Computed values

initially bare Cu(110), after adsorbing 1.4 F per nm², reaction HF(g) → F(surface) + 1/2 H2(g), 0.72 nm² cell
functional: r2SCAN+rVV10
remark: this method missed its lab check
mean reaction energy (from zero up to this coverage): -0.66 eV

oxygen interstitial near the heterointerface of an amorphous Al₂O₃ film on amorphous InGaZnO₄, 0.5 Å from interface 1 in a-InGaZnO₄, bonded to 1 O for q = +2 and to 2 Ga + 1 Zn for q = -2
functional: TASK
remark: one site in one model; the glass itself may hold the carrier; includes a wider rearrangement of the stack; the defect moves or rebonds away from this site; not converged with the cell's size; the same calculation in HSE06 missed its lab check
transition level above valence band of amorphous InGaZnO4 (0/-2): 0.20 eV

the reaction SiI* → I* + Si* on Mo(321)
functional: rev-vdW-DF2
remark: the saddle is mainly another motion than the bond's breaking
Si-I distance in the transition state (breaking bond): 2.54 Å
magnitude of the transition state's imaginary frequency (rigid slab): 26 cm-1
net Bader charge on the adsorbate in the transition state: -0.45 e
zero-point correction to the forward barrier: -0.01 eV

Si-terminated fluorite CoSi2(111) with an ordered adlayer of one H atom per primitive surface cell, termination with the outermost layer 0.77 Å above the (Co) layer beneath it, primitive surface unit cell
functional: r2SCAN
remark: the layer's order was imposed
mean Co-H bond length between added atoms and the substrate: 1.59 Å
mean Si-H bond length between added atoms and the substrate: 1.71 Å

2H-phase MoTe₂ (P63/mmc) with 2.08% P-for-Te substitution (dopant concentration 5.4×10²⁰ cm⁻³), layered bulk, neutral dopants in a periodic supercell, undoped r2SCAN+rVV10 lattice parameters, without SOC
functional: r2SCAN on r2SCAN+rVV10 geometries
remark: not checked against measurements; its carriers are neither clearly free nor bound
energy of the conduction valley at K relative to the band edge (undoped host): 0.139 eV
change on doping in the energy of the conduction valley at K relative to the band edge: -0.042 eV
depth of the valence valley at K below the valence band edge (undoped host): 0.071 eV

Mo2N (space group I41/amd), Ti migration by the vacancy mechanism, on Mo's site, paired with a vacancy of Mo, rich limits set by the pure elements or spontaneous vacancies, ignoring other compounds
functional: r2SCAN
remark: this method missed its lab check; the host's order may not be its lowest; the perfect host can distort, which makes this less sure; may not be converged with the cell's size; a lower path may be missing; diffusion in real samples may be far faster
activation energy of diffusion with equilibrium vacancies (Mo-rich): 2.99 eV
activation energy of diffusion with equilibrium vacancies (N-rich): 2.97 eV

first transition state in the aqueous oxidation of the Si-H bond of Si(NH2)3-H (a cluster model of hydrogen-rich nitride or polysilazane) by HO2⁻, 3 further explicit waters, etchant at 1 mol/L, multistep oxidation; at this point: Si-O forms
functional: B3LYP-D4/C-PCM
Si-H distance (bond to the leaving group): 1.509 Å
magnitude of the imaginary frequency: 145 cm-1
Si-O distance (forming bond): 2.393 Å
angle between the forming bond and the bond to the leaving group: 175 degrees

the gas-phase reaction Sn(NHtBu)4 → Sn(NH2)(NHtBu)3 + Me2C=CH2
functional: transition-state theory on ωB97M-V//PBE0-D3(BJ)
remark: not checked against measurements
log10 of the high-pressure rate constant in s⁻¹ (200 °C): -16.7
log10 of the high-pressure rate constant in s⁻¹ (300 °C): -11.6
log10 of the high-pressure rate constant in s⁻¹ (400 °C): -7.9

bare Pt(111), MoCl5 adsorbed on a full inhibitor layer of (dimethylamino)trimethylsilane (bound by SiMe3(NMe2) → SiC5H14N* + ½ H2; 1.8 per nm²), 1.67 nm² cell
functional: optB88-vdW//r2SCAN+rVV10
remark: not checked against measurements; its electronic state is in doubt; the inhibitors move aside, over an unknown barrier
molecular adsorption energy (negative if bound): -1.63 eV

*SiHF₃ → *SiF₃ + *H on NiSi₂(111) (Si-terminated)
functional: harmonic transition-state theory on optB88-vdW//rev-vdW-DF2
remark: the same calculation in rev-vdW-DF2 missed its lab check on barriers
log10 of the forward rate constant in s⁻¹ (200 °C): 5.5
log10 of the forward rate constant in s⁻¹ (300 °C): 6.5
log10 of the forward rate constant in s⁻¹ (400 °C): 7.3
log10 of the backward rate constant in s⁻¹ (300 °C, per site at unit coverages): 2.2
log10 of the reaction probability per collision from the gas (300 °C): -6.5

hydroxylated low-cristobalite SiO₂(101) with 4.9 non-geminal silanols per nm², etch step (*O)3Si(OH) + H2O(g) → (*O)2Si(OH)2 + *OH (H2O breaking the Si-O back bond), cell area 1.63 nm²
functional: transition-state theory on HSE06-D3(BJ)//r2SCAN+rVV10
remark: r2SCAN+rVV10 missed its lab check on barriers
log10 of the rate of crossing the barrier in s⁻¹ (from the gas at 1 Torr, per free site, 25 °C): -15.9
log10 of the rate of crossing the barrier in s⁻¹ (from the gas at 1 Torr, per free site, 250 °C): -8.4
log10 of the rate of crossing the barrier in s⁻¹ (from the gas at 1 Torr, per free site, 600 °C): -4.4
log10 of the rate constant of crossing the barrier in s⁻¹ (from the adsorbed state, 25 °C): -15.8
log10 of the rate constant of crossing the barrier in s⁻¹ (from the adsorbed state, 250 °C): -3.8
log10 of the rate constant of crossing the barrier in s⁻¹ (from the adsorbed state, 600 °C): 2.6

In-Ga-O in the amorphous phase (In:Ga at. ratio 1:1), Ga atom (bonded to 4 O; 3.54 Å from the defect) at an O vacancy (charge 0; the missing O was bonded to 2 In and 1 Ga; nearest metals In at 1.8 Å, In at 2.3 Å, Ga at 3.0 Å, Ga at 3.1 Å and Ga at 3.3 Å)
functional: LAK on r2SCAN geometries
remark: such values missed their lab check; a learned potential made the glass
quadrupole coupling C_Q of ⁷¹Ga: -17.7 MHz

C (carbon) (space group Fd3̄m), substitutional nitrogen dopant, q = -1, defect density 1×10²⁰ cm⁻³, without phonon-carrier scattering
functional: r2SCAN + T-matrix and Boltzmann transport
remark: this method missed its lab check on dopants that give free carriers
lattice thermal conductivity at 300 K (with only the defect's mass change): 2230 W/(m K)
lattice thermal conductivity at 300 K (with only the defect's force-constant change): 952 W/(m K)

SiO₂/4H-SiC (polar faces), added N atom (bonded to 3 C at 1.55 to 1.59 Å; 3.2 Å into the 4H-SiC from the interface at the Si face (0001) of 4H-SiC) at a C vacancy with 3 N in place of 3 Si beside it (charge +3; 3.7 Å into the 4H-SiC from the interface at the Si face (0001) of 4H-SiC) in a stack
functional: PBEsol ΔSCF on HSE06 geometries
remark: atoms' shifts narrowly missed their lab check; one small model of the interface; includes a wider rearrangement of the stack; atoms move off their sites
core-level N 1s binding energy (from the valence band maximum of 4H-SiC, calibrated to one measured line): 399.31 eV

3R-molybdenum(IV) sulfide (space group R3m), fluorine atom occupying a sulfur lattice site, 3a site, CN = 3 (Mo), d_avg = 2.40 Å
functional: DD-RSH-CAM
remark: this method missed its lab check on levels
zero phonon line (electron capture at charge +1): 0.90 eV
relaxation energy (electron capture at charge +1): 0.29 eV
mean phonon energy (electron capture at charge +1): 16 meV
lower bound on the Huang Rhys factor (electron capture at charge +1): 18.4
classical barrier to nonradiative capture (electron capture at charge +1): 0.31 eV
emission peak if radiative (electron capture at charge +1): 0.61 eV

hydroxylated monoclinic ZrO₂ (1̄11) surface with 4.5 bridging OH/nm², after uptake of 4.5 HCl/nm², removal of one surface atom as ZrCl4(g), cell area 1.33 nm²
functional: rev-vdW-DF2//r2SCAN+rVV10
remark: not checked against measurements; a rebuilt layer, which a real surface needn't reach; an upper bound
removal energy (at the easiest site found, with any ligands taken from the surface): 6.90 eV

Ru (elemental ruthenium) (space group P6₃/mmc), under (101̄0)[1̄21̄0] shear, all other stress components relaxed
functional: r2SCAN
true shear stress (at 1.4% shear strain): 2.82 GPa
true shear stress (at 3.5% shear strain): 7.04 GPa
true shear stress (at 7% shear strain): 13.6 GPa
true shear stress (at 10.5% shear strain): 19.0 GPa

TiN(001)/a-ZrO₂/TiN(001) stack with 5.2 extra O atoms per nm², mean line of the regular O atoms 3 to 5.5 Å from the metal in the amorphous ZrO2 in a stack
functional: PBEsol on r2SCAN geometries
remark: one small model of the interface
standard deviation over atoms of the initial-state O 1s shift: 0.21 eV

amorphous Al2O3 with 7.2 OH per nm², reaction CF3COOH → O2CCF3* + H*, 1.11 nm² cell
functional: rev-vdW-DF2//r2SCAN+rVV10
remark: r2SCAN+rVV10 missed its lab check on barriers; one patch of a glass that a learned potential made; other bonds change too; the slab has a lower form
activation barrier (from the adsorbed state): 0.06 eV
transition-state energy (relative to the separated reactants): -1.17 eV

Cu2O(100) with 5.6 bridging OH per nm² (a model of copper's native oxide), carrying the product of Ru(EtCp)2 → C14H17Ru* + H* (by C-H scission, and then H2O leaves to the gas, taking the surface's OH with it), reaction Ru(EtCp)(C7H8)* + H2 → RuH(C7H8)* + EtCpH, supercell area of 1.43 nm²
functional: r2SCAN+rVV10
remark: the precursor's own reaction is doubtful; the reference surface relaxed to a lower form; the surface rearranged as it relaxed
length of the new Ru-H bond in the product: 1.79 Å

diamond cubic elemental silicon (space group Fd3̄m), interstitial ruthenium atom, charge +1, spin 1/2, about D2d symmetry, nucleus: Si with 4 Si at 2.36 Å, 6.11 Å from the atom with the most spin, mean of 8 alike
functional: DD-PBE0 on HSE06 geometries
net spin on the atom (in its Voronoi cell): 0.005 electrons

amorphous phase of InGaZnO₄ (270 K/ps quench), O atom (bonded to 1 In and 3 Zn at 2.01 to 2.06 Å), quenched structure 5, no defects
functional: HSE06 on r2SCAN geometries
remark: such values missed their lab check; a learned potential made the glass; the sign means little, as η is near 1
quadrupole coupling C_Q of ¹⁷O: 1.91 MHz

Gd,F-codoped t-ZrO₂ (P42/nmc) with 6.25% Gd on the cation sublattice and 3.12% F on the anion sublattice, unstressed, disorder represented by a single Zr₃₀Gd₂O₆₂F₂ quasirandom cell
functional: PBEsol
remark: the same calculation in r2SCAN+rVV10 missed its lab check
energy relative to the polar Pca21 phase: 22.7 meV per formula unit

LaNi₂In (space group Pmma), at the r2SCAN equilibrium geometry, lattice constants ordered b < a < c
functional: r2SCAN
ballistic conductance per area (across the (111) plane): 0.440 ×10¹⁵ S/m²

wurtzite Al₀.₇₅Sc₀.₂₅N doped with Ti (12.5% of cation sites), charge-compensated by cation vacancies (4.17% of cation sites), zero stress, one Al₂₈Sc₁₂Ti₆N₄₈ special quasirandom structure (SQS), single-domain
functional: r2SCAN
remark: the same calculation in r2SCAN+rVV10 missed its lab check; uncertain, as one strain is very soft
piezoelectric constant d31: -14.1 pm/V
piezoelectric constant d15: -1.3 pm/V

TaAl₃ (tantalum trialuminide) (space group I4/mmm), slip along [100] on the (010) plane, interlayer distance across the slip plane: 1.92 Å
functional: PBEsol on r2SCAN geometries
remark: not checked against measurements
unstable stacking fault energy (relaxed only along the normal): 2191 mJ/m²

bare Rh(111), surface Rh atom (bonded to 9 Rh, and to F of the adsorbate; level with the adsorbate-free surface's top heavy atom; one of 5 alike) beside reacted SF6 (split into F3S (on Rh) and 3 × F (on Rh)), coverage 1.01 per nm²
functional: r2SCAN+rVV10
remark: other products may be lower
shortest bond length Rh-Rh: 2.60 Å
longest bond length Rh-Rh: 2.74 Å
bond length Rh-F (to the adsorbate): 2.20 Å

hydrogenated amorphous silicon carbide (SiC:H) with 42% H (modelled as Si40C44H60), reaction Si-H + NH3 → Si-NH2 + H2 of one molecule with one Si-H bond, at one 1.48 Å bond picked as typical, with the attacked Si bonded to 1 H, 1 C and 2 Si, and the leaving H to 1 Si
functional: PBE0-D3(BJ) on r2SCAN+rVV10 geometries
remark: barely checked against measurements; the glass is a bond-switching model; probably about 0.2 eV too low, to judge by coupled cluster on molecules; a higher saddle may lie on the way
transition-state energy (relative to the free gas and the empty glass): 2.12 eV
activation barrier (from the molecule's lowest state beside the bond): 2.36 eV

second transition state in the aqueous cleavage of the Si-H bond of Si(OSiH3)2(SiH3)-H (a cluster model of silicon's native oxide) by water, 3 further explicit waters, in pure water, associative path; at this point: Si-H breaks and 2 H transfers
functional: B3LYP-D4/C-PCM
Si-H distance (bond to the leaving group): 1.699 Å
magnitude of the imaginary frequency: 423 cm-1

gas-phase dissociative ionization e⁻ + SnH3(SMe) → SnH2(SMe)⁺ + H + 2 e⁻
functional: PBE0-D3(BJ)//ωB97X-D3(BJ)
remark: not checked against measurements
thermochemical threshold energy at 0 K: 9.97 eV

amorphous In-Ga-Zn-O (In:Ga:Zn = 2:2:1), Ga atom (bonded to 5 O; 3.76 Å from the defect) at interstitial H (charge +1; as a hydroxyl; nearest metals Ga at 2.3 Å, Ga at 2.5 Å, Ga at 2.5 Å, In at 2.6 Å and Zn at 3.0 Å)
functional: HSE06 on r2SCAN geometries
remark: such values missed their lab check; a learned potential made the glass
quadrupole coupling C_Q of ⁷¹Ga: -14.2 MHz

amorphous Si₃N₄ bearing 4.3 NH₂ groups and 4.3 NH groups per square nanometer, surface Si atom (bonded to 4 N; 3.6 Å below the adsorbate-free surface's top heavy atom) beside reacted CF3COOH (split into C2F3O2 (on Si) and H (on N)), 0.86 nm⁻² coverage
functional: r2SCAN+rVV10
remark: one small patch, and a learned potential made the glass; the surface is metastable, as it has a lower form; other products may be lower
shortest bond length Si-N: 1.72 Å
longest bond length Si-N: 1.77 Å